DFT results

crystal & symmetry & case & theory & remark & result \\
\hline
amorphous carbon hydrogenated to 36 at.% H (model composition C₉₆H₅₄) & - & reaction C=C + HF → C(F)-CH of one molecule with one C=C bond, at one 1.32 Å bond picked as typical, with the attacked C bonded to 3 C, and the double bond's other C to 3 C at angles of 116° and 126° to the bond & transition-state theory on r²SCAN+rVV10 & not checked against measurements; the glass is a bond-switching model; no tunnelling or back reaction & log10 of the prefactor in s⁻¹ (including the zero-point term, 25 °C) 12.7; log10 of the rate constant in s⁻¹ (once the molecule is beside the bond, 400 °C) -5.3; log10 of the rate per bond in s⁻¹ (in equilibrium with the gas at 1 bar, 400 °C) -7.5; log10 of the prefactor in s⁻¹ (including the zero-point term, 400 °C) 12.1; log10 of the rate constant in s⁻¹ (once the molecule is beside the bond, 900 °C) 1.9; log10 of the rate per bond in s⁻¹ (in equilibrium with the gas at 1 bar, 900 °C) -1.8 \\
Ag_6/GaN(101̄0) (clean surface) & - & minimum-energy configuration found, non-reacted with the surface & rev-vdW-DF2 & the same calculation in r2SCAN+rVV10 missed its lab check; a larger cell may hold a lower, longer shape & binding energy per atom against isolated adatoms (positive if bound) 0.67 eV; energy to detach one atom as an isolated adatom 0.69 eV; energy per atom relative to the bulk metal 0.64 eV; binding energy per atom against free atoms (positive if bound) 2.13 eV; energy to split into adsorbed clusters of 4 and 2 atoms 0.57 eV; energy to split into adsorbed clusters of 3 and 3 atoms 0.84 eV \\
N substituting for the Si atom at a dangling-bond site (three Si back bonds) near the HfO₂/Si(001) interface & - & bottom interface Si(001)/HfO₂, no. 2, 0.7 Å on the Si side & r²SCAN & one site in one model; shallow levels aren't counted & stable charge across the gap of Si 0.00 e \\
4H-silicon carbide & - & point defect Znᵢ, using elemental reference phases for the atomic chemical potentials & r²SCAN with HSE06 band edges & a lower state may be missing; not checked against measurements & formation energy with Fermi level in mid gap 6.39 eV; most stable charge with Fermi level in mid gap 2 e \\
amorphous Si2N2O with 1.7 NH2, 3.4 OH and 3.4 NH per nm² & - & tricarbonyl(trimethylenemethane)ruthenium adsorbed on a full inhibitor layer of (dimethylamino)trimethylsilane (bound by SiMe3(NMe2) + H* → SiC3H9* + C2H7N; 2.5 per nm²), 1.18 nm² cell & r²SCAN+rVV10 & one patch of a glass that a learned potential made; the slab has a lower form & shortest distance from the molecule's O to an inhibitor's H 2.47 Å; height of the precursor's Ru above the undisturbed layer's top heavy atom 1.9 Å; net Bader charge of the adsorbed molecule -0.02 e \\
amorphous In-Zn oxide (In:Zn = 1:1) & - & Zn atom (neighbours O at 1.88, 1.90, 1.94 and 2.22 Å; H at 1.85 Å; nearest metal Zn at 2.88 Å; 1.85 Å from the defect) at interstitial H (charge 0; as H on metal; nearest metals Zn at 1.8 Å, Zn at 1.8 Å, In at 3.6 Å, In at 3.6 Å and Zn at 3.6 Å) & r²SCAN & a learned potential made the glass; this form is never the stable one in HSE06 & net s spin on the atom (in its PAW sphere) -0.010 electrons; net p spin on the atom (in its PAW sphere) 0.001 electrons; net d spin on the atom (in its PAW sphere) 0.061 electrons \\
pseudomorphic In0.5Al0.5As on In0.5Ga0.5As(001) & - & mean line of the regular In atoms inside the In0.5Ga0.5As in a stack & HSE06 ΔSCF & one small model of the interface; the alloy is an ordered stand-in & difference of the In 3d binding energy from that of gaseous InCl3 (the solid's counted from the valence band maximum of In0.5Ga0.5As, and the gas's from the vacuum level) -9.51 eV \\
cubic Sc2O3 & Ia-3 & interstitial As & r²SCAN with HSE06 band edges & a lower state may be missing; the guest may have taken a host atom's site; a further charge may be stable & lowest stable charge -3 e \\
gaseous S2 & - & name: disulfur & ωB97M-V//ωB97X-D3(BJ) & - & S 3p share of the orbital emptied by vertical ionization 100 %; root-mean-square radius of the orbital emptied by vertical ionization 1.6 Å \\
fluorinated (110) face of rutile-phase SnO₂ carrying 4.7 terminal and 4.7 bridging fluorine atoms per square nanometer & - & surface O atom (bonded to 3 Sn; 3.3 Å below the surface's top heavy atom; one of 6 alike) & r²SCAN on r²SCAN+rVV10 geometries & - & Bader charge of O (ground state) -1.29 e; Bader charge of O (with the core hole, counting its charge) -0.80 e \\
cubic boron arsenide & No. 216 & point defect Fe_B, charge state +1, free-carrier scattering neglected & r²SCAN + T-matrix and Boltzmann transport & this method missed its lab check on dopants that give free carriers & lattice thermal conductivity at 300 K (1e17 defects/cm³) 1420 W/(m K); lattice thermal conductivity at 300 K (1e18 defects/cm³) 1200 W/(m K); lattice thermal conductivity at 300 K (1e19 defects/cm³) 572 W/(m K); lattice thermal conductivity at 300 K (1e20 defects/cm³) 168 W/(m K); lattice thermal conductivity at 300 K (1e21 defects/cm³) 58.3 W/(m K) \\
the gas-phase ion-pair formation e⁻ + WH2F3 → WHF3⁺ + H⁻ + e⁻ & - & - & r²SCAN-D4//ωB97X-D3(BJ) & not checked against measurements & thermochemical threshold energy at 0 K 10.04 eV \\
H atom transfer from adsorbed SiH₂I to the Si-terminated Mo₅Si₃(110) surface, leaving SiHI* & - & - & optB88-vdW//rev-vdW-DF2 & the same calculation in rev-vdW-DF2 missed its lab check & activation barrier from the adsorbed reactant 0.72 eV \\
Cl-adsorbed Mo(110) (θ = 10.7 Cl/nm², initially adsorbate-free surface) & - & reaction 1/2 Cl2(g) → Cl(surface), 0.84 nm² supercell & rev-vdW-DF2//r²SCAN+rVV10 & r2SCAN+rVV10 missed its lab check & mean reaction energy (from zero up to this coverage) -2.50 eV; mean reaction energy (from 7.2 per nm² up to this coverage) -1.73 eV \\
InGaZnO₄ (amorphous) & - & O atom (bonded to 1 In, 1 Ga and 1 Zn; 2.74 Å from the defect) at interstitial H (charge -1; as H on metal; nearest metals In at 1.8 Å, Zn at 2.0 Å, In at 2.2 Å, In at 2.7 Å and Zn at 2.8 Å) & r²SCAN & not checked against measurements; a learned potential made the glass; usually not the lowest form at this charge; without the cell's charged background, about 0.2 eV higher per unit of positive charge; with the core hole its sign may differ & initial-state O 1s binding-energy shift (relative to its element's mean in the defect-free film) -0.05 eV; initial-state O 1s binding-energy shift (relative to the same atom without the defect) -0.15 eV \\
clean W(110) surface & - & adsorbed product of the step MoO2Cl2 → MoOCl2* + O*, 0.88 nm⁻² coverage & r²SCAN on r²SCAN+rVV10 geometries & the product may have lower forms & work function with the adsorbate 4.74 eV \\
a Si dangling bond (backed by three C) near the interface of nitrided SiO2 on the polar faces of 4H-SiC & - & 0.7 Å into the 4H-SiC from interface 1, the Si face, (0001), of 4H-SiC against nitrided SiO2, total charge 0, reaction: Si• + HF → Si-F + H & HSE & one path at one site in one model; the reactants have a lower arrangement; the products have a lower arrangement; not checked against measurements & reaction energy (final less initial state) -0.05 eV \\
Si(100)-(2×1), with one H on each dimer atom & - & reaction Si-H* + SiH3Cl → Si-SiH2Cl* + H2, 1.18 nm² cell, gas at 10 Pa & transition-state theory on HSE06-D3(BJ)//r²SCAN+rVV10 & r2SCAN+rVV10 missed its lab check on sticking probabilities; with estimated vibrations & log10 of the rate constant of the reaction from the adsorbed state in s⁻¹ (250 °C) -6.0 \\
clean Cu(111) surface & - & reacted W(CO)6 (split into C5O5W (on Cu) and CO (on Cu)), 1.14 nm⁻² coverage & r²SCAN on r²SCAN+rVV10 geometries & other products may be lower & work function with the adsorbate 5.29 eV \\
decomposition of chemisorbed or physisorbed CH₂N to surface-bound HCN and H on Al/Sc-terminated Al₃Sc(111) & - & - & RPBE//rev-vdW-DF2 & - & activation barrier from the adsorbed reactant 1.08 eV \\
zinc and zirconium co-doped GaN, hexagonal BN-like polymorph with planarity enforced, 4.17% and 4.17% of cation sites respectively & - & fully relaxed Ga₄₄Zn₂Zr₂N₄₈ supercell, one special quasi-random structure & r²SCAN+rVV10 & - & effective coordination number of Ga 3.5; mean bond length of Ga 1.941 Å; effective coordination number of Zn 3.4; mean bond length of Zn 2.003 Å; effective coordination number of Zr 4.3; mean bond length of Zr 2.086 Å \\
silicon-doped GaAs (F-43m) with a dopant concentration of 6.9×10²⁰ atoms/cm³ (3.12% of the gallium replaced) & - & periodic neutral impurities, r2SCAN lattice of the undoped host, spin-orbit coupling neglected & LAK on r²SCAN geometries & the same calculation in HSE06 missed its lab check & computed change in the band gap on doping (between the host-like band edges) -0.082 eV \\
hydrogenated amorphous silicon carbonitride (a-SiCN:H, 39 at.% H, Si₃₆N₂₂C₂₈H₅₄ cell) & - & reaction Si-N + HCl → Si-Cl + H-N of one molecule with one Si-N bond, at one 1.77 Å bond picked for a low transition state, with the attacked Si bonded to 1 H, 1 N and 2 C, and the leaving N to 1 H and 2 Si at angles of 114° and 121° to the bond & rev-vdW-DF2 on r²SCAN+rVV10 geometries & barely checked against measurements; the glass is a bond-switching model; probably about 0.2 eV too low, to judge by coupled cluster on molecules; the highest of 2 saddles; a higher saddle may lie on the way & transition-state energy (relative to the free gas and the empty glass) -0.15 eV; activation barrier (from the molecule's lowest state beside the bond) 0.23 eV \\
amorphous Si3N4 with 4.3 NH2 and 4.3 NH per nm² & - & C atom (in C4F5; bonded to F and C, and to N of the surface) of reacted hexafluorobutadiene (split into C4F5 (on N) and F (on Si)), coverage 0.86 per nm² & r²SCAN on r²SCAN+rVV10 geometries & one small patch, and a learned potential made the glass; the surface is metastable, as it has a lower form; other products may be lower & Bader charge of C (ground state) 1.08 e; Bader charge of C (with the core hole, counting its charge) -0.11 e; adsorbate's gain of Bader electrons with the core hole (which overstates the charge transfer) 0.90 \\
Al₈Mo₃ & No. 12 & Mo-rich by 0.2 at.%, β = 101° & RPBE + transition-state theory with r²SCAN vibrations & the same calculation in r2SCAN missed its lab check on diffusion in compounds; a lower path may exist & Arrhenius activation energy at 300 °C of the net-transport (not tracer) diffusivity of Mo (along c) 2.63 eV; log10 of the net-transport (not tracer) diffusivity of Mo in cm²/s at 100 °C (along c) -40.2; log10 of the net-transport (not tracer) diffusivity of Mo in cm²/s at 300 °C (along c) -27.8; log10 of the net-transport (not tracer) diffusivity of Mo in cm²/s at 400 °C (along c) -24.3 \\
the gas-phase reaction [InMe2(SMe)]2 → 2 InMe2(SMe) & - & - & a collision-limit estimate on CCSD(T)//PBE0-D3(BJ) & not checked against measurements & log10 of an upper bound on the high-pressure rate constant in s⁻¹ (200 °C) 2.7; log10 of an upper bound on the high-pressure rate constant in s⁻¹ (300 °C) 5.7; log10 of an upper bound on the high-pressure rate constant in s⁻¹ (400 °C) 7.7 \\
a-InGaO (In:Ga = 1:1) & - & O atom (neighbours Ga at 1.89 Å (which has 4 O), In at 2.08 Å (4 O), In at 2.18 Å (5 O); 2.12 Å from the defect) at an O vacancy (charge +2; the missing O was bonded to 2 In and 1 Ga; nearest metals In at 2.2 Å, In at 2.4 Å, Ga at 2.8 Å, Ga at 3.1 Å and Ga at 3.4 Å) & r²SCAN & not checked against measurements; a learned potential made the glass; includes a lasting rearrangement of the glass; without the cell's charged background, about 0.2 eV higher per unit of positive charge; with the core hole its sign may differ & initial-state O 1s binding-energy shift (relative to its element's mean in the defect-free film) 0.61 eV; initial-state O 1s binding-energy shift (relative to the same atom without the defect) 0.78 eV \\
LaIrGe & I41md & r2SCAN structure & LAK + Boltzmann transport with a constant mean free path & the same calculation in r2SCAN missed its lab check & ordinary weak-field Hall coefficient at 295 K (negative if electron-like) (field along a) 4.89 ×10⁻¹⁰ m³/C; ordinary weak-field Hall coefficient at 295 K (negative if electron-like) (field along c) -0.472 ×10⁻¹⁰ m³/C; ordinary weak-field Hall coefficient at 295 K (negative if electron-like) (averaged over directions) 3.10 ×10⁻¹⁰ m³/C \\
gas-phase reaction CuCl(py) → CuCl + pyridine & - & py: pyridine & CCSD(T)//PBE0-D3(BJ) & - & bond dissociation enthalpy at 298 K 206.1 kJ/mol \\
hcp ruthenium & - & - & HSE & not checked against measurements & product ρλ of resistivity and mean free path (constant mean free path, along a) 5.23 ×10⁻¹⁶ Ω m²; product ρλ of resistivity and mean free path (constant mean free path, along c) 3.80 ×10⁻¹⁶ Ω m²; product ρλ of resistivity and mean free path (constant mean free path, averaged over directions) 4.65 ×10⁻¹⁶ Ω m² \\
non-crystalline In–Ga–Zn oxide with [In]:[Ga]:[Zn] = 2:1:2 & - & O atom (bonded to 2 In and 1 Ga; 3.15 Å from the defect) at an O vacancy (charge +2; the missing O was bonded to 2 In, 1 Ga and 1 Zn; nearest metals Zn at 2.0 Å, Ga at 2.4 Å, In at 2.4 Å, In at 2.4 Å and Zn at 3.2 Å) & r²SCAN & not checked against measurements; a learned potential made the glass; includes a lasting rearrangement of the glass; without the cell's charged background, about 0.2 eV higher per unit of positive charge; with the core hole its sign may differ & initial-state O 1s binding-energy shift (relative to its element's mean in the defect-free film) -0.16 eV; initial-state O 1s binding-energy shift (relative to the same atom without the defect) 0.30 eV \\
a-SiO₂ surface, OH coverage 4.1 nm⁻² & - & etch step (*O)2SiF2 + HF(g) + H2O(g) → (*O)SiF3 + *OH + H2O(g) (HF breaking the Si-O back bond, with H2O as the proton's relay; once the site has reacted with 1 HF), site with one Si atom initially bonded to two F (1.57, 1.57 Å) and two O (1.61, 1.61 Å), 1.45 nm² surface cell & ωB97M-V//r²SCAN+rVV10 & not checked against measurements; one patch of a glass that a learned potential made; one site of one small amorphous model; the surface is metastable, as it has a lower form & co-adsorption energy of both molecules before reaction (negative if bound) -1.25 eV; reaction energy (from the separated reactants to the separated products) -0.58 eV; reaction energy (from the separated reactants to the adsorbed products, before desorption) -1.31 eV; desorption energy of the gaseous product 0.73 eV \\